Simulation summary

tetragonal PtAlTaO6 (space group P4_2nm) | r²SCAN with spin–orbit coupling | undoped electrical conductivity over relaxation time at 900 K: 0.0010 ×10¹⁸ per Ω m s